First-principles data

Within r²SCAN ΔSCF, a substitutional As impurity at the Hf site (As$_{\mathrm{Hf}}$) in monoclinic hafnium dioxide (P2$_1$/c) (charge +1, atom: Hf with 7 O at 2.03 to 2.28 Å, 3.8 Å from the defect) (remark: such values missed their lab check, which had only other elements; the frozen core may make Hf's shifts 10 to 20% too large) is found to have a Hf 4f core-level shift (CLS) referenced to the ideal bulk crystal of 0.48 eV, a Hf 4f BE shift due to initial-state effects, relative to the perfect lattice of 0.51 eV and a core-hole screening component of the hafnium 4f XPS chemical shift vs. the defect-free crystal of -0.03 eV.
A Hf atom (bonded to 5 O at 1.99 to 2.12 Å; 2.4 Å from the defect's centre; 0.4 Å into the amorphous HfO2 from the interface) at an O vacancy (charge 0; 1.9 Å into the amorphous Al2O3 from the interface) in a stack of amorphous HfO2 on amorphous Al2O3 was studied in HSE06 ΔSCF (remark: atoms' shifts narrowly missed their lab check; one small model of the interface; the frozen core made Hf's shifts 21% too large in test molecules), where its Hf 4f chemical shift from the average binding energy in the bulk-like region of the amorphous HfO$_2$ in the absence of the defect equals -0.26 eV.
F on O's site next to a vacancy of O in HfZrO4 (Pc) (polar orthorhombic phase, Hf and Zr in alternate (001) planes, charge +1, on the O site with 2 Hf at 2.12 to 2.24 Å and 2 Zr at 2.15 to 2.26 Å and the O site with 2 Hf at 2.04 to 2.13 Å and 1 Zr at 2.17 Å, atom: Hf with 5 O at 2.09 to 2.15 Å and 1 F at 2.15 Å, 2.0 Å from the defect) was studied in HSE06 ΔSCF on r²SCAN geometries (remark: such values missed their lab check, which had only other elements; the frozen core may make Hf's shifts 10 to 20% too large), where its Hf 4f core-level shift (CLS) referenced to the ideal bulk crystal equals -0.10 eV.